crystal & symmetry & functional & computed electronic band gap [eV] \\
\hline
tetragonal K$_{2}$CdGeS$_{4}$ & I$\bar{4}$2m & LDA & 2.48 \\